DFT results

hexagonal Zr2ZnN [P6_3/mmc] | r2SCAN+SOC | density of states within about 0.4 eV of the Fermi level: 0.442 states/eV per atom
orthorhombic Sr2Au4ZnSi3 [C222], Sn_{Si} center (5-fold site), 1/9 substitution | vdW-DF | density of states within about 0.4 eV of the Fermi level: 0.384 states/eV per atom
trigonal Ni2In3 [P-3m1] | HSE06 | density of states within about 0.4 eV of the Fermi level: 0.261 states/eV per atom
LuCrO4 [I41/amd], neutral Cr vacancy, 36-atom cell | r2SCAN | density of states within about 0.4 eV of the Fermi level: 0.265 states/eV per atom | net spin moment of the cell: 0.000 μB | largest spin moment on one atom: 0.570 μB
monoclinic Mo2Sb3 [C2/m] | SOGGA (remark: doubtful: the average over energy may be far from the value at the Fermi level itself, and can even change the other way) | density of states within about 0.4 eV of the Fermi level: 0.499 states/eV per atom
trigonal Mg3Y3CuZnGa [P3], neutral Y_{i} center, supercell of 27 atoms | r2SCAN | density of states within about 0.4 eV of the Fermi level: 0.600 states/eV per atom
trigonal HfPtGe [P31m], neutral H_{i} center, supercell of 27 atoms | MN15-L | density of states within about 0.4 eV of the Fermi level: 0.312 states/eV per atom
Ag5InSn [P4/mmm], Ga substituting for Sn, 1 in 4 | r2SCAN+D3(BJ)-ATM (remark: doubtful) | density of states within about 0.4 eV of the Fermi level: 0.361 states/eV per atom
hexagonal Sc2Co12P7 [P-6], neutral Co_{Sc} center (12-fold site), supercell of 42 atoms | r2SCAN (remark: doubtful: the average over energy may be far from the value at the Fermi level itself, and can even change the other way) | density of states within about 0.4 eV of the Fermi level: 0.507 states/eV per atom | spin polarisation near the Fermi level: -5.18 %
PdCuZn2 [P4/mmm] | r2SCAN | density of states within about 0.4 eV of the Fermi level: 0.316 states/eV per atom
D022 NbAl3, Ta_{Al} center (site 2 of 2), 1/27 substitution | PBEsol | density of states within about 0.4 eV of the Fermi level: 0.291 states/eV per atom
triclinic Pt3Pd7 [P-1], Au_{Pd} center (site 1 of 4), 1/21 substitution | r2SCAN+SOC | density of states within about 0.4 eV of the Fermi level: 1.457 states/eV per atom
B2 NiMn [Pm-3m], Pb substituting for Mn, 1 in 16 | PBEsol | density of states within about 0.4 eV of the Fermi level: 0.812 states/eV per atom | spin polarisation near the Fermi level: -37.61 % | net spin moment of the cell: 63.91 μB | largest spin moment on one atom: 3.482 μB
rhombohedral ZrCo3B2 [R-3m], Hf_{Zr} center (site 1 of 2), 1/6 substitution | HSE06 | density of states within about 0.4 eV of the Fermi level: 0.282 states/eV per atom
Y8Pt3PSe4 [R-3m], Pb substituting for Pt, 1 in 6 | r2SCAN+SOC | density of states within about 0.4 eV of the Fermi level: 0.534 states/eV per atom
trigonal Mg3Y3AuAgCu [P3], neutral Au_{Y} center, supercell of 27 atoms | r2SCAN | density of states within about 0.4 eV of the Fermi level: 0.702 states/eV per atom
Ge5Si2C9 [Pm], Li substituting for Si (next to 1 C), 25% Li | HSE06 | density of states within about 0.4 eV of the Fermi level: 0.101 states/eV per atom
tetragonal CoSn2 [I4/mcm], Nb_{Sn} center, with 6.25% niobium | PBEsol | density of states within about 0.4 eV of the Fermi level: 0.581 states/eV per atom
Nb5Si3 [P63/mcm], Cd substituting for Nb (8-fold site), 1 in 20 | SCAN+rVV10 | density of states within about 0.4 eV of the Fermi level: 0.626 states/eV per atom
rhombohedral ordered Ga0.5Al0.5Bi [R3m], neutral V_{Bi} center (next to 3 Al and 1 Ga), supercell of 28 atoms | HSE12s | density of states within about 0.4 eV of the Fermi level: 0.324 states/eV per atom
orthorhombic Mo2WNi3P3 [Amm2] | HSE06 | density of states within about 0.4 eV of the Fermi level: 0.450 states/eV per atom | energy of mixing from WNiP and MoNiP in the P-62m structure: -3.246 meV/atom
tetragonal V2Co [I4/mcm] | PBEsol | density of states within about 0.4 eV of the Fermi level: 1.183 states/eV per atom
cubic Pd3In7 [Im-3m] | PBEsol | density of states within about 0.4 eV of the Fermi level: 0.227 states/eV per atom
tetragonal MnCoPdNi [P4_2/mmc], neutral V_{Mn} center, supercell of 32 atoms | PBEsol | density of states within about 0.4 eV of the Fermi level: 1.351 states/eV per atom | spin polarisation near the Fermi level: -14.23 % | net spin moment of the cell: 41.78 μB | largest spin moment on one atom: 3.272 μB
monoclinic Mn6N [C2/m] | SOGGA | density of states within about 0.4 eV of the Fermi level: 1.168 states/eV per atom
Mn5Si3-type Y5Si3, Pb_{Si} center, 1/12 substitution | HSE06 | density of states within about 0.4 eV of the Fermi level: 0.435 states/eV per atom
monoclinic CaMg8Pd4 [C2/m], Cu_{Pd} center, 1/8 substitution | PBEsol | density of states within about 0.4 eV of the Fermi level: 0.432 states/eV per atom
trigonal CoFe [P-3m1] | r2SCAN | density of states within about 0.4 eV of the Fermi level: 0.444 states/eV per atom | spin polarisation near the Fermi level: -46.71 % | largest spin moment on one atom: 3.035 μB [experiment: CoFe (Pm-3m): ordered moment 2.9 μB (for Fe)]
Ti2RhN [R-3m] | PBEsol | density of states within about 0.4 eV of the Fermi level: 0.697 states/eV per atom
rhombohedral YScPd4Sn2 [R-3m], In_{Sn} center, 1/8 substitution | PBEsol | density of states within about 0.4 eV of the Fermi level: 0.491 states/eV per atom
monoclinic ordered RhAs0.5Sb0.5 [P2_1/c], Bi_{As} center, with 25% bismuth | rev-vdW-DF2 | density of states within about 0.4 eV of the Fermi level: 0.525 states/eV per atom
Y3RuGa3Ge2 [P31m] | mBEEF | density of states within about 0.4 eV of the Fermi level: 0.322 states/eV per atom